Calculated properties

## gas-phase reaction Y(iBu)3 → YH(iBu)2 + Me2C=CH2
ωB97M(2)//PBE0-D3(BJ) results
remark: not checked against measurements
heat of reaction at 298 K (ΔH, negative if exothermic): 100.1 kJ mol⁻¹